DFT results

[PET-OMat-S (machine-learned potential)] InGa7P8 (R3m, rhombohedral), S on the P site (site 3 of 8), substitution level 1/24: substitutional energy = -0.02 eV
[hybrid DFT (HSE06)] kesterite Cu2ZnGeS4 (I-4), Au substituting for Zn, 1 in 4 (remark: doubtful: it includes the strain energy of another functional's geometry): substitutional energy = 2.75 eV
[hybrid DFT (HSE06)] V2MoCr (Fm-3m), Nb substituting for Mo, 1 in 8: substitutional energy = 0.71 eV
[SCAN] CsFeF4 (P4/nmm, tetragonal), Ra on the Cs site (site 2 of 2), substitution level 1/4 (remark: not the ground state; doubtful: it includes the strain energy of another functional's geometry): substitutional energy = -3.19 eV
[MACE-MPA-0 (machine-learned potential)] Mo7CrN8 (P3m1), Bi substituting for Mo (site 3 of 3), 1 in 14 (remark: doubtful): substitutional energy = 6.01 eV
[r²SCAN-L] RhCu2Al3 (P4/mmm, tetragonal), Si on the Al site (next to 6 Al, 4 Cu and 4 Rh), substitution level 1/12 (remark: doubtful: it includes the strain energy of another functional's geometry): substitutional energy = 1.23 eV
[hybrid DFT (HSE06)] chalcopyrite AgAlSe2 (I-42d), Zr substituting for Al, 1 in 10: substitutional energy = 0.20 eV
[vdW-DF2] Cd2Hg2Se3Te (P3m1, trigonal), P on the Se site (next to 1 Cd and 3 Hg), substitution level 1/12 (remark: doubtful: it includes the strain energy of another functional's geometry): substitutional energy = 1.35 eV
[hybrid DFT (HSE06)] CdZnTe2 (C2, monoclinic), In on the Cd site (site 2 of 3), substitution level 1/9 (remark: doubtful): substitutional energy = 1.32 eV
[HSE06+D3(BJ)] ZrSnS3Se (P3m1, trigonal), Ta on the Zr site (site 2 of 2), substitution level 1/6 (remark: doubtful: it includes the strain energy of another functional's geometry): substitutional energy = 2.32 eV
[DFT (r2SCAN)] MgLaSc2Pd4 (R-3m, rhombohedral), Ti on the Sc site, substitution level 1/8: substitutional energy = 0.89 eV
[hybrid DFT (HSE06)] Pd2P2O7 (C2/c, monoclinic), Ga on the Pd site (site 2 of 2), substitution level 1/8: substitutional energy = -2.15 eV
[MACE-MPA-0 (machine-learned potential)] TaNb3Al12 (P2/m, monoclinic), Ni on the Al site (site 1 of 6), substitution level 1/24: substitutional energy = 0.88 eV
[r²SCAN+SOC] Sr3Mg2 (P4/mbm, tetragonal), Zr on the Sr site (4-fold site), substitution level 1/18 (remark: doubtful: it includes the strain energy of another functional's geometry): substitutional energy = 2.17 eV
[SOGGA] paratellurite (TeO2), P on the Te site, substitution level 1/8 (remark: doubtful: it includes the strain energy of another functional's geometry): substitutional energy = -1.78 eV
[DFT (PBEsol)] CaY3Pt8 (P3m1, trigonal), Ir on the Pt site (site 2 of 4), substitution level 1/24: substitutional energy = 0.67 eV
[hybrid DFT (HSE06)] Ti3MoRuCo (P4mm, tetragonal), Fe on the Mo site, substitution level 1/4: substitutional energy = 0.08 eV
[hybrid DFT (HSE06)] BaIn2S2Se2 (Cccm, orthorhombic), P on the S site, substitution level 1/8: substitutional energy = 2.50 eV
[hybrid DFT (HSE06)] TiPtSi2 (Pmn2_1, orthorhombic), Ga on the Si site (next to 4 Pt, 3 Si and 3 Ti), substitution level 1/16 (remark: doubtful: it includes the strain energy of another functional's geometry): substitutional energy = -0.40 eV
[DFT (r2SCAN)] In2Ga6P7As (R3m, rhombohedral), Si on the Ga site (site 5 of 6), substitution level 1/18: substitutional energy = 1.68 eV
[DFT (r2SCAN)] HfPdAgIn (F-43m, cubic), Cd on the In site, substitution level 1/8 (remark: doubtful): substitutional energy = 0.38 eV
[MACE-MPA-0 (machine-learned potential)] Cs2SnSb2 (C2/c, monoclinic), Bi on the Sb site, substitution level 1/12: substitutional energy = 0.19 eV
[mBEEF] A15 Mo3Al (Pm-3n, cubic), Sc on the Al site, substitution level 1/8: substitutional energy = 2.06 eV
[MACE-MPA-0 (machine-learned potential)] Zn7S4Te3 (R3m), I substituting for Te (site 1 of 3), 1 in 9: substitutional energy = 0.09 eV